Computed values

crystal & symmetry & theory & E_form [eV atom⁻¹] \\
\hline
Sr4O2IBr3 & Cm, No. 8 & GGA-PBEsol & -2.48 \\